DFT results

low quartz (silicon dioxide), S–Mg complex (S(O)–Mg(Si)), charge +1, spin 1/2, about C1 symmetry, nucleus: O with 1 S at 1.59 Å and 1 Si at 1.72 Å, 1.59 Å from the atom with the most spin by r2SCAN on HSE06 geometries (remark: this charge is never the stable one) → eQV_zz/h at the ¹⁷O nucleus -10.2 MHz, Voronoi spin population of the atom 0.134 electrons
hafnon (hafnium orthosilicate), Si vacancy (V(Si)), charge +2, spin 2, about Cs symmetry, nucleus: O with 2 Hf at 2.08 to 2.13 Å and 1 O at 2.20 Å, with the most spin by r2SCAN on HSE06 geometries (remark: a lower, rearranged state exists; the state is in doubt) → eQV_zz/h at the ¹⁷O nucleus -14.4 MHz, Voronoi spin population of the atom 0.846 electrons
beta-Ga2O3 (C2/m), Sn on Ga's site next to interstitial O, charge 0, spin 1/2, on the Ga site with 6 O at a mean 2.00 Å, about C1 symmetry, nucleus: O with 3 Ga at 1.84 to 1.93 Å, 2.15 Å from the atom with the most spin by r2SCAN on HSE06 geometries (remark: this charge is never the stable one) → eQV_zz/h at the ¹⁷O nucleus 3.63 MHz, Voronoi spin population of the atom 0.181 electrons
HfZrO4 (Pc), Ga on Hf's site next to N on O's site, polar orthorhombic phase, Hf and Zr in alternate (001) planes, charge -1, spin 1/2, on the O site with 2 Hf and 1 Zr at a mean 2.11 Å, about C1 symmetry, nucleus: O with 1 Hf at 2.03 Å and 2 Zr at 2.03 to 2.13 Å, 2.91 Å from the atom with the most spin by r2SCAN on HSE06 geometries (remark: this charge is never the stable one) → eQV_zz/h at the ¹⁷O nucleus -1.00 MHz, Voronoi spin population of the atom 0.017 electrons
alpha-aluminum oxide (R-3c, No. 167), Pt dopant on an Al site (Pt(Al)), charge 0, spin 1/2, about C1 symmetry, nucleus: O with 4 Al at 1.82 to 2.01 Å, 4.26 Å from the atom with the most spin by PBEsol on HSE06 geometries (remark: the sign means little, as η is near 1) → eQV_zz/h at the ¹⁷O nucleus 2.01 MHz
monoclinic hafnia (P2_1/c, No. 14), Ta–S complex (Ta(Hf)–S(O)), charge 0, spin 1/2, on the O site with 3 Hf at a mean 2.08 Å, about C1 symmetry, nucleus: O with 1 Ta at 2.11 Å and 3 Hf at 2.14 to 2.25 Å, 2.11 Å from the atom with the most spin by PBEsol on HSE06 geometries (remark: the sign means little, as η is near 1) → eQV_zz/h at the ¹⁷O nucleus -0.89 MHz
magnesia, Sc–B complex (Sc(Mg)–B(Mg)), charge -1, spin 1/2, about Cs symmetry, nucleus: O with 5 Mg at 1.98 to 2.06 Å, 3.23 Å from the atom with the most spin by r2SCAN on HSE06 geometries → eQV_zz/h at the ¹⁷O nucleus 1.50 MHz, Voronoi spin population of the atom 0.020 electrons
monoclinic ZrO2 (P21/c), Pd on Zr's site, charge -3, spin 1/2, about C1 symmetry, nucleus: O with 2 Zr at 1.95 to 2.06 Å and 1 Pd at 2.09 Å, 2.09 Å from the atom with the most spin by r2SCAN on HSE06 geometries → eQV_zz/h at the ¹⁷O nucleus -1.80 MHz, Voronoi spin population of the atom 0.044 electrons